DFT results

Q: What does LDA give for AlN, layered hexagonal, buckling suppressed by constraint, cation-site dopants Mg (8.33%) and Si (8.33%) (+1% biaxial strain relative to the wurtzite phase's (0001) plane, one Al₄₀Mg₄Si₄N₄₈ SQS cell) (remark: the same calculation in HSE06 missed its lab check)?
A: The calculated energy band gap (counting any defect levels) is 3.3 eV.

Task: estimate the RPBE on r2SCAN geometries result for Hf migration by the vacancy mechanism in WC in P-6m2 (on W's site, paired with a vacancy of W) (remark: the same calculation in r2SCAN missed its lab check; may not be converged with the cell's size).
Answer: extrinsic diffusion activation energy (fixed vacancy concentration) 3.21 eV

Q: What does optB88-vdW//rev-vdW-DF2 give for the reaction Cu(dmap)* → Cu(CH3N(CH3)CH2C(CH3)O)* + H* on Al/Cu-terminated θ-CuAl2(101) (dmap: 1-dimethylamino-2-propoxide) (remark: the same calculation in rev-vdW-DF2 missed its lab check; the barrier may be too low, as DFT didn't follow the whole path)?
A: The reaction barrier measured from the adsorbed reactant is 1.74 eV.

Task: estimate the r2SCAN result for the point defect Pd_Ti in Ti₂AlC in P6₃/mmc (remark: not checked against measurements).
Answer: solution energy of Pd relative to bulk Pd and bulk Ti 2.29 eV